Computed values

formula	symmetry	system	functional	remark	result
ScAsO3	P6_322	-	r²SCAN+rVV10	-	magnetic moment 0.00 μ_B/atom
BeNa2SiSe4	C2	-	r²SCAN, without spin-orbit coupling, over all directions	-	electron band mass 0.52 m0
GaTcThH2(102) surface	Cmcm	-	r2SCAN	-	surface energy γ 1.28 J m-2
InKF3	P2_1/c	-	r²SCAN+rVV10	-	G 11 GPa; modulus of elasticity in tension 31 GPa
Ti2Ni3	Cmcm	interstitial N	r2SCAN	in a cell of 20 atoms	binding energy for single-N insertion 2.41 eV; effective volume of one added nitrogen atom 4.7 Å^3
Ti5Si2Sb2	Cmce	-	r2SCAN	-	magnetic moment 0.00 μ_B/atom
Fe2Sr3O6	Cc	-	r²SCAN+U	-	maximum magnetic moment on an individual atom 3.84 μB; saturation magnetization 0.00 T; energy change from FM to the most stable non-FM ordering -182 meV per magnetic atom
CoNbSi	F-43m	-	r2SCAN	-	formation energy from the elements -0.62 eV per atom
Ti2Ge	Pnma	-	r2SCAN	-	density 5.66 g/cm³; formation energy with respect to competing phases 37 meV atom⁻¹; atomisation energy per atom 5.05 eV per atom; DOS(EF) 0.49 per eV per atom
Mg13Ni4VO18	C2/m	-	r²SCAN+U	-	density 4.41 g/cm³; formation energy with respect to competing phases 33 meV atom⁻¹
Ni4C(001) surface	Pmma	-	r2SCAN	-	work function 5.39 eV
Hf8Gd8O27	P-4m2	-	r2SCAN	the magnetic order is undecided	maximum magnetic moment on an individual atom 6.86 μB; saturation magnetization 0.00 T; energy change from FM to the most stable non-FM ordering -3 meV per magnetic atom
As4S3	P2_1/m	gap: HSE06	the Bethe-Salpeter equation (on r²SCAN's bands)	-	BSE-calculated electron–hole binding energy of the lowest-lying spin-singlet exciton 0.586 eV; E(first non-dark singlet) − E(S1) 41 meV; ΔEST 187.4 meV
Zr2HfMgN4	P4/mmm	interstitial H atom	r2SCAN	-	binding energy for single-H insertion -1.67 eV; effective volume of one added hydrogen atom 3.1 Å^3; difference in total cell magnetic moment (with minus without one interstitial H atom) 0.00 μB
Bi2O(SeO3)(SeO4)	P-1	-	HSE06+D3	-	mean atomic volume 14.7 Å³/atom
Ag14Pd3Ba2(10-11) surface	R-3m	-	RPBE	-	O adsorption energy (RPBE) 0.67 eV; DFT-RPBE CO adsorption energy -1.11 eV; ΔE(*O) − ΔE(*CO) (GGA-RPBE) 1.78 eV